{"formula": "TaNbCu3Al3", "sg": "P4mm", "case": "(001) biaxial strain, ε_∥ = +3%, ε_⊥ = 0", "xc": "DFT-r2SCAN", "lowest q = 0 optical phonon frequency ν_opt (minus sign if imaginary) [cm-1]": 104.5}